Calculated properties

When H interstitial in amorphous InGaZnO4 (charge -1, with H bonded to Zn at 1.62 Å, Zn at 1.71 Å, and 2.53 Å from the nearest O) is calculated with r²SCAN (remark: a learned potential made the glass; this method's wavenumbers just missed their lab check), the wavenumber of the stiffest harmonic H mode is 1571 1/cm and the Bader net charge on hydrogen is -0.42 e.